SiH4 adsorbed on the Ti-precovered Si-terminated C54-TiSi2(111) surface (17.6 Ti/nm²), 1.36 nm² cell by optB88-vdW//rev-vdW-DF2 (remark: the same calculation in rev-vdW-DF2 missed its lab check on clean surfaces; an adsorbed state may be short-lived; it may split as it lands) → adsorption energy (negative values indicate binding) -0.48 eV
tetrahydrofuran adsorbed on α-cristobalite SiO2(101) with 4.9 single silanols per nm², coverage 0.61 per nm², intact by r²SCAN+rVV10 (remark: this method missed its lab check) → E_ads (negative for stable adsorption) -0.82 eV
dicobalt hexacarbonyl tert-butylacetylene adsorbed on Si0.5Ge0.5(100)-(2×1), with one H on each dimer atom, coverage 0.41 per nm², intact by rev-vdW-DF2//r²SCAN+rVV10 (remark: not checked against measurements; one random arrangement of the alloy) → E_ads (negative for stable adsorption) -0.53 eV
HBr on a GaN(0001) slab with OH on three out of four top Ga atoms and H2O on the others, coverage 0.95 per nm², intact by ωB97M-V//r²SCAN+rVV10 (remark: not checked against measurements; the slab has an unscreened polarization field; the surface is metastable, as it has a lower form; at best metastable, as a reacted form is lower in r2SCAN+rVV10) → E_ads (negative for stable adsorption) -0.19 eV
ZnEt2 adsorbed on a free monolayer of MoS2, with one top S in 16 missing, coverage 0.72 per nm², intact by r²SCAN+rVV10 (remark: not checked against measurements) → E_ads (negative for stable adsorption) -0.61 eV
Ta(NtBu)(NEt2)3 adsorbed on hydroxylated monoclinic HfO2(-111), with 2.3 terminal OH and 2.3 bridging OH per nm², coverage 0.57 per nm², intact by rev-vdW-DF2//r²SCAN+rVV10 (remark: not checked against measurements; at best metastable, as a reacted form is lower in r2SCAN+rVV10) → E_ads (negative for stable adsorption) -1.18 eV
CH3Cl adsorbed on N/Ti-terminated TiN(100) by r²SCAN+rVV10//rev-vdW-DF2 (remark: the same calculation in rev-vdW-DF2 missed its lab check) → adsorption energy (negative values indicate binding) -0.55 eV, reaction energy to form it from the gases CH4, HCl and H2 0.39 eV
H2S adsorbed on hydroxylated monoclinic ZrO2(-111), with 4.5 bridging OH per nm², coverage 0.75 per nm², intact by HSE06-D3//r²SCAN+rVV10 (remark: not checked against measurements; at best metastable, as a reacted form is lower in r2SCAN+rVV10) → E_ads (negative for stable adsorption) -0.79 eV
SiClI3 adsorbed on NiSi(111) exposing both Ni and Si atoms by RPBE//rev-vdW-DF2 (remark: the same calculation in rev-vdW-DF2 missed its lab check) → adsorption energy (negative values indicate binding) 0.30 eV, formation energy (gas-phase reference states: HCl, SiH4, HI, H2) -2.10 eV
atomic Cl adsorbed on Si-terminated tetragonal MoSi2(112) precovered with 8.1 Cl per nm², 1.24 nm² cell by optB88-vdW//rev-vdW-DF2 (remark: the same calculation in rev-vdW-DF2 missed its lab check on clean surfaces; the surface itself rearranges; the layer has a lower arrangement that the search missed; may include a further rebuilding of the surface) → adsorption energy (negative values indicate binding) -2.49 eV, change in adsorption energy relative to the clean surface (positive = weaker binding) 1.28 eV
AlH2(N(CH3)2) adsorbed on Al-terminated γ-TiAl(110) by rev-vdW-DF2 (remark: this method missed its lab check) → adsorption energy (negative values indicate binding) -2.27 eV, formation energy referenced to solid Al and gas-phase CH4, NH3 and H2 0.10 eV
CH3NHCCH adsorbed on CoAl(110) exposing both Al and Co atoms by RPBE//rev-vdW-DF2 (remark: the same calculation in rev-vdW-DF2 missed its lab check) → adsorption energy (negative values indicate binding) -2.32 eV, reaction energy to form it from the gases CH4, NH3 and H2 3.97 eV